{"formula": "tetragonal Ti4WGe3", "sg": "No. 140", "xc": "PET-OMAD-S (machine-learned potential)", "arithmetic mean of the Voigt and Reuss shear moduli [GPa]": 63.57, "Hill-averaged Young's modulus [GPa]": 167.4, "elastic modulus C11 [GPa]": 291.0, "elastic modulus C12 [GPa]": 102.9, "elastic modulus C13 [GPa]": 77.20, "elastic modulus C33 [GPa]": 276.0}